DFT results

compound; symmetry; system; observed; theory; remark; result
baddeleyite TiO₂; -; -; TiO2 (TiO2 type): formation enthalpy = -945 kJ/mol; GGA-PBEsol; -; E_form -3.1 eV per atom
2H-SnS₂; P-3m1; point defect W_Sn, 1 in 9; -; r²SCAN+rVV10; -; "M_tot per cell 2 μ_B; highest spin moment of any atom 1.105 μ_B"
Co₂Pd₇Ni₅ intermetallic; P3m1; point defect Mn_Ni (site 4 of 5), 20% Mn; -; r²SCAN; -; "a 2.696 Å; c lattice constant 29.64 Å; ⟨dNN⟩ (dopant site, 12-fold coordination) 2.643 Å; volumetric strain based on volume per atom 1.806 %"
CaMg₅La₂ intermetallic; C2/m; point defect V_La⁰, 32-atom cell; -; optB88-vdW; -; density of states within about 0.4 eV of the Fermi energy 0.816 states/eV per atom
MnSb4Se7; C2/m; neutral Cu interstitial, 36-atom cell, from the pure elements; -; GGA-PBEsol; not the ground state; defect formation energy 0.7 eV
Rh₄Ni₅ intermetallic; I4/mmm; -; -; SevenNet-0 (machine-learned potential); -; B0 256 GPa
ScIrNiIn intermetallic; F-43m; point defect Sc_Ir⁰, 32-atom cell, from the pure elements; -; rMS-RPBEl; doubtful: it includes the strain energy of another functional's geometry; defect formation energy 2.0 eV
chromium silver sulfide (Cr₂AgS₄); C2/m; (001)-oriented surface, 10.5 Å film; -; PET-OMat-S (machine-learned potential); -; surface energy 0.7 J/m^2
MgScRhPd; F-43m; (110) surface, 6.7 Å film; -; vdW-DF3-opt1; doubtful: it includes the strain energy of another functional's geometry; surface energy 1.6 J/m^2
Au₅Cu₄Ga₂ intermetallic; C2/m; -; -; PET-OMat-S (machine-learned potential); -; E_form -0.1 eV per atom
PrIr2Ge2; P4/nmm; (100) surface, 4.2 Å film; -; PBEsol+SOC; -; net spin moment 0.4 μ_B/atom
Ga₂Al₂S₂TeSe₃; P1; -; -; PET-OMAD-S (machine-learned potential); -; V/N 25 A^3/atom
barium nickel silicide (BaNiSi); Cmce; (001)-oriented surface, 3.8 Å film; -; r²SCAN; -; IP 4.3 eV
TiS₂I₂; C2/m; two-dimensional crystal, 3 layers; -; rVV10; -; IP 5.9 eV
Zr₂SSe₃; -; two-dimensional crystal; -; r²SCAN; -; "a 3.781 Å; lattice parameter b 6.546 Å; distance between the outermost atomic planes 3.162 Å"
niobium oxide (Nb₂O₃); R-3; (0001)-oriented surface, 9.6 Å film; -; r²SCAN; -; EA 4.4 eV